Simulation summary

crystal; symmetry; functional; total (electronic + ionic) dielectric constant
monoclinic Ca3Si2O7; P2_1/c, no. 14; r²SCAN; 9
Na3LiBe2F8; P21/c; r²SCAN; 8
trigonal KAu3S2; P-3m1, no. 164; r²SCAN; 13
hexagonal LiCdBO3; P-6, no. 174; r²SCAN; 7
PbSb2O6-type CaSb2O6; P-31m; r²SCAN; 9
triclinic Na3SrW4O7N5; P1, no. 1; r²SCAN; 56
KHgScSe3; Cmcm; r2SCAN+rVV10; 27
orthorhombic ordered In0.5Ga0.5Se; Pmn2_1, no. 31; r2SCAN+rVV10; 16